We ran PBEsol ΔSCF on r2SCAN+rVV10 geometries on a surface W atom (bonded to 10 W, and to O of the adsorbate; 0.1 Å above the adsorbate-free surface's top heavy atom; one of 3 alike) beside reacted NO (split into N (on W) and O (on W)) on adsorbate-free W(110) (surface coverage 0.88 nm⁻²) (remark: its lab check passed, but had no case like this; other products may be lower) and found that its W 4f7/2 XPS peak position on a Fermi-referenced binding-energy scale calibrated with one measured line is 31.51 eV and its W 4f7/2 binding energy shift relative to the substrate peak is 0.12 eV.